## La3Sc(BO3)4 (P-1, No. 2)
r2SCAN meta-GGA results
mean atomic volume: 12 A^3/atom

## ordered InAs0.5P0.5 (P3m1, No. 156), temperature: 300
Boltzmann equation in r²SCAN+rVV10 results
r²SCAN+rVV10 κl,avg at room temperature: 33.4 W m-1 K-1
smallest eigenvalue of the κL tensor at room temperature (r2SCAN-BTE): 33.36 W m-1 K-1
ratio of largest to smallest principal lattice thermal conductivity at room temperature from the phonon Boltzmann equation at the r²SCAN level: 1.00
r2SCAN BTE mode-averaged phonon linewidth normalized by frequency at room temperature: 0.80 %
proportion of κL due to wave-like phonon tunnelling at room temperature (Boltzmann equation, r2SCAN): 0.00 %

## Fe2CoP6 (P2/m, No. 10)
r2SCAN meta-GGA results
ρ_calc: 5.17 g/cm^3
E_coh per atom: 4.27 eV atom⁻¹
DOS at EF: 0.147 per eV per atom

## Pt3O4 (platinum(II,IV) oxide) (Pm-3n, No. 223), (100) surface
r2SCAN meta-GGA results
γ_surf: 1.5 J m-2

## KCuGeS3 (C2/c, No. 15)
r2SCAN meta-GGA results
mean atomic volume: 23 A^3/atom

## CsGeTe2 (112) (P2_1/c, No. 14)
r²SCAN+rVV10 results
γ_surf: 0.3 J m-2

## Ca4LaBi3O (P4/mmm)
Meep, on r²SCAN with the gap of HSE06 results
WGP extinction ratio at 365 nm: 25.9 dB
WGP transmittance at 365 nm: 66 %

## Y3AgCuAuTe6 (P3)
r2SCAN meta-GGA results
ρ_calc: 6.40 g/cm^3
decomposition energy (negative if stable): 60 meV per atom
E_coh per atom: 4.05 eV atom⁻¹

## CuNb3O8 (P21/c)
HSE06 hybrid DFT results
calculated band-gap energy: 1.8 eV
measured: band gap 1.3 eV (300 K)

## Li2Zn3SnN4 (I-42m, No. 121)
HSE06 hybrid DFT results
calculated smallest valence-to-conduction band separation at the same k-point: 1.48 eV
calculated E_gap with SO coupling: 1.48 eV
ρ_calc: 5.72 g/cm^3
decomposition energy (negative if stable): 74 meV per atom

## SrInSn4 (Immm, No. 71)
r2SCAN meta-GGA results
bulk elastic modulus: 39 GPa

## CsScP2Se6 (P213)
r²SCAN+rVV10 results
ρ_calc: 3.91 g/cm^3
decomposition energy (negative if stable): 64 meV per atom
E_coh per atom: 3.64 eV atom⁻¹